Simulation summary

With PET-OMat-S (machine-learned potential), we obtain for La2Ru2SnSi (P4mm) a shear modulus (Hill average) of 26.54 GPa, a Young's modulus (Hill average) of 69.67 GPa, an elastic constant C11 of 143.6 GPa, an elastic constant C12 of 60.06 GPa, an elastic constant C13 of 31.85 GPa and an elastic constant C33 of 70.23 GPa. Calculations on Mg2CdZnSe4 (Cm, #8) with PET-MAD-S 1.6 (machine-learned potential) yield a shear modulus (Hill average) of 19.44 GPa, a Young's modulus (Hill average) of 51.70 GPa, a Poisson's ratio (Hill average) of 0.330, a longitudinal speed of sound in a polycrystal of 4.199 km/s, a transverse speed of sound in a polycrystal of 2.117 km/s and an elastic Debye temperature of 238.7 K. With PET-OMat-S (machine-learned potential), we obtain for La3Ni2Ge2 (Immm, #71) a shear modulus (Hill average) of 19.14 GPa, a Young's modulus (Hill average) of 52.15 GPa, a Poisson's ratio (Hill average) of 0.362, a longitudinal speed of sound in a polycrystal of 3.620 km/s, a transverse speed of sound in a polycrystal of 1.682 km/s and an elastic Debye temperature of 196.0 K. Calculations on SrY2F8 (P4/mmm, #123) with r2SCAN yield a shear modulus (Hill average) of 40.40 GPa, a Young's modulus (Hill average) of 102.3 GPa, an elastic constant C11 of 158.5 GPa, an elastic constant C12 of 52.96 GPa and an elastic constant C13 of 35.00 GPa. With PET-OMat-S (machine-learned potential), we obtain for Zr3Pd2Si4 (C2/m) a shear modulus (Hill average) of 62.54 GPa, a Young's modulus (Hill average) of 164.7 GPa, a Poisson's ratio (Hill average) of 0.317, a longitudinal speed of sound in a polycrystal of 5.968 km/s, a transverse speed of sound in a polycrystal of 3.090 km/s and an elastic Debye temperature of 401.5 K. With MACE-MPA-0 (machine-learned potential), we obtain for Sc4IrCoAu2 (R-3m, #166) a shear modulus (Hill average) of 35.29 GPa, a Young's modulus (Hill average) of 95.82 GPa, an elastic constant C11 of 164.7 GPa, an elastic constant C12 of 91.04 GPa, an elastic constant C13 of 81.68 GPa and an elastic constant C33 of 170.4 GPa. Calculations on Zr6AuSn (Pm-3, #200) with PET-OMAD-S (machine-learned potential) yield a shear modulus (Hill average) of 49.82 GPa, a Young's modulus (Hill average) of 129.7 GPa, an elastic constant C11 of 206.0 GPa, an elastic constant C12 of 60.85 GPa, an elastic constant C44 of 38.57 GPa and a Poisson's ratio (Hill average) of 0.302. With MACE-MPA-0 (machine-learned potential), we obtain for NaNdTa2O6 (Fm-3m) a shear modulus (Hill average) of 62.26 GPa, a Young's modulus (Hill average) of 169.5 GPa, an elastic constant C11 of 400.8 GPa, an elastic constant C12 of 105.8 GPa, an elastic constant C44 of 31.85 GPa and a Poisson's ratio (Hill average) of 0.362.